r2SCAN run on MnZrSi (P4/nmm) finished: E_form = -0.72 eV per atom
r2SCAN+U+rVV10 run on FeMnI6 (C2/m) finished: E_form = -0.36 eV per atom